According to PBEsol, the (101) surface of iridium nickel oxide Ir2NiO6 (P42/mnm) (8.0 Å film) has a specific surface energy of 2.29 J/m².

According to PBEsol+SOC, the (100) surface of cesium nickel bromide Cs2NiBr5 (I4mm) (7.5 Å film) (remark: doubtful: it includes the strain energy of another functional's geometry) has a specific surface energy of 0.11 J/m².

At the r2SCAN level, the (110) surface of CaZrIr2 (P4/mmm) (4.5 Å film) shows a specific surface energy of 1.44 J/m².

At the HSE06 level, the (11-20) surface of MoRuGe (P-6m2) (6.3 Å film) (remark: doubtful: it includes the strain energy of another functional's geometry) shows a specific surface energy of 2.44 J/m².

According to PBEsol, the (110) surface of Co-Pd compound Co5Pd (P4/mmm) (5.4 Å film) has a specific surface energy of 2.59 J/m².

At the WC level, the (10-11) surface of yttrium bismuth oxide YBiO3 (R-3) (9.8 Å film) shows a specific surface energy of 0.94 J/m².

At the r2SCAN level, the (010) surface of zinc tin arsenide Zn2SnAs3 (Cc) (18.3 Å film) shows a specific surface energy of 0.71 J/m².

According to HSE06, the (110) surface of Sc-Au-Ag compound ScAuAg (P4/mmm) (5.0 Å film) (remark: doubtful: it includes the strain energy of another functional's geometry) has a specific surface energy of 1.14 J/m².